Calculated properties

Calculations on the (221) surface of L12 MgAg3 [Pm-3m] with r2SCAN meta-GGA yield an E_surf of 1.03 J m-2.
Calculations on PrPd3Sb2 [No. 12] with r2SCAN meta-GGA yield an atomic volume of 21.0 Å3/atom.
Calculations on Th2CoC [No. 63] with r2SCAN meta-GGA yield a crystal density of 11.24 g cm⁻³, a decomposition energy (negative if stable) of 9 meV/atom, an atomization energy per atom of 6.35 eV/atom and a N(EF) of 0.58 per eV per atom.
Calculations on Sr7Pt3 [No. 186] with r²SCAN, with independent particles yield a film extinction coefficient at 365 nm of 1.57 and a real part of the film's complex refractive index at 365 nm of 1.87.
With r²SCAN+rVV10, we obtain for defect chalcopyrite HgAl2Te4 an atomic volume of 32.1 Å3/atom.
With PBE0, we obtain for Dy2MgTiO6 [No. 14] (remark: 4f moments left out) a magnetization M of 0.00 μB per atom.
Calculations on Ca2Cu3Si5 [No. 72] with r2SCAN meta-GGA yield a magnetization M of 0.00 μB per atom.
Calculations on MgCdTeSe [No. 160] with strained cells' levels (r²SCAN, without spin-orbit coupling) yield a valence-band deformation potential of 2.5 eV.